[r²SCAN+rVV10] PbCs(112) surface (I4_1/acd, No. 142): ionization potential (IP) = 2.0 eV
[r²SCAN+rVV10] Ti2HfSr2Cs2O8F2(100) surface (Fmm2, No. 42): ionization potential (IP) = 3.2 eV
[r2SCAN meta-GGA] W2HfN4(100) surface (Pbcn, No. 60): ionization potential (IP) = 2.8 eV
[r2SCAN meta-GGA] Sc2TeSe2(011) surface (Immm, No. 71): ionization potential (IP) = 5.8 eV
[r²SCAN+rVV10] VCuNa2Se4(20-1) surface (C2, No. 5): ionization potential (IP) = 4.9 eV
[r2SCAN meta-GGA] inverse spinel NiFe2O4 (Imma), (110) surface: ionization potential (IP) = 5.0 eV
[r²SCAN+rVV10] As2SeS2(100) surface (C2/m, No. 12): ionization potential (IP) = 5.5 eV
[r2SCAN meta-GGA] Ta2Cd4O9(101) surface (P2_1/c, No. 14): ionization potential (IP) = 6.5 eV
[r2SCAN meta-GGA] Ge3TeSe2 (Pnma), (100) surface: ionization potential (IP) = 4.8 eV
[r2SCAN meta-GGA] Li3Ga3N4 (I-42m), (110) surface: ionization potential (IP) = 4.0 eV
[r2SCAN meta-GGA] GaMgLiP2(100) surface (Fdd2, No. 43): ionization potential (IP) = 5.0 eV
[r²SCAN+rVV10] Ga2TeS(010) surface (Pnnm, No. 58): ionization potential (IP) = 5.5 eV
[r2SCAN meta-GGA] RuAlLa2O6(010) surface (P2_1/c, No. 14): ionization potential (IP) = 4.5 eV
[r2SCAN meta-GGA] lanthanum sulfoiodide(100) surface (Pbca, No. 61): ionization potential (IP) = 6.5 eV
[r²SCAN+rVV10] rock-salt calcium monosulfide(100) surface (Fm-3m, No. 225): ionization potential (IP) = 5.1 eV
[r2SCAN meta-GGA] MgO (P63/mmc), (10-10) surface: ionization potential (IP) = 2.9 eV [measured: MgO (Fm-3m): ionisation energy 6.7 eV (MIES)]
[r2SCAN meta-GGA] vanadyl arsenate(001) surface (P4/n, No. 85): ionization potential (IP) = 8.4 eV
[r2SCAN meta-GGA] silicon(IV) sulfide(100) surface (I-42d, No. 122): ionization potential (IP) = 5.9 eV
[r²SCAN+rVV10] NaPa3O8 (R-3m), (0001) surface: ionization potential (IP) = 3.6 eV
[r²SCAN+rVV10] NbLi3S4(110) surface (I4_1/amd, No. 141): ionization potential (IP) = 6.1 eV
[r2SCAN meta-GGA] Zr3CrN6(110) surface (Cmc2_1, No. 36), no spin: ionization potential (IP) = 5.1 eV
[r2SCAN meta-GGA] ThSiC2 (I-42d), (110) surface: ionization potential (IP) = 2.9 eV
[r²SCAN+rVV10] Al7In3Sb10(010) surface (Cm, No. 8): ionization potential (IP) = 5.1 eV
[r2SCAN meta-GGA] MgBaO2(10-12) surface (P3_121, No. 152): ionization potential (IP) = 3.5 eV